Calculated properties

BMgRh3 [P6_3/mmc] / r2SCAN / width of hyperbolic range: 0.00 eV / mean interband ε2 from 800 to 2500 nm: 41
FeNi7 [Fm-3m] / r2SCAN / interband ε2 (0.5 eV): 58 / interband ε2 (0.75 eV): 39 / interband ε2 (1 eV): 26 / interband ε2 (1.25 eV): 32 / interband ε2 (1.5 eV): 32 / interband ε2 (2 eV): 24
Cl7CsTi2 [P2/c] / r2SCAN+U+rVV10 / shear modulus: 13.4 GPa / Young's modulus: 33.2 GPa / Poisson ratio: 0.24 / density: 3.06 g/cm³ / hydrostatic bulk modulus: 20.4 GPa / universal anisotropy index: 0.45
Bi2Ge2O7 [C2/m] / r2SCAN / hydrostatic bulk modulus: 57.6 GPa
Tl3Nd2DyTe6 [C2/m] / r2SCAN+rVV10 / volume: 35.2 Å³ per atom
As2BaO8Pu [C2/m] / r2SCAN / magnetisation: 0.24 T
Ti(NO3)4 [P21/c] / r2SCAN+rVV10 shifted to the HSE06 gap / refractive index at 589 nm (along b): 1.79 / refractive index at 589 nm (at 4° from c): 1.80 / refractive index at 589 nm (nearly perpendicular to the bc plane): 1.83
AgCl6NpRb [P-31c] / r2SCAN+U / mean Bader charge (Rb): 0.90 e / mean Bader charge (Ag): 0.64 e / mean Bader charge (Np): 2.37 e / mean Bader charge (Cl): -0.65 e